Calculated properties

DFT-HSE06 gives a 2D sheet of MoTe<sub>2</sub> (-0.5% in-plane biaxial strain) a calculated lowest direct bandgap of 1.600 eV. DFT (LDA) predicts that rhombohedral ordered Cd<sub>0.5</sub>Zn<sub>0.5</sub>S [R3m, no. 160] has a calculated lowest direct bandgap of 1.159 eV. DFT-PBE gives monoclinic La<sub>8</sub>N<sub>4</sub>Te<sub>3</sub>Se<sub>3</sub> [Pm, no. 6] a calculated lowest direct bandgap of 0.730 eV. DFT-PBEsol predicts that a sheet of Ge2SSe has a calculated lowest direct bandgap of 0.810 eV.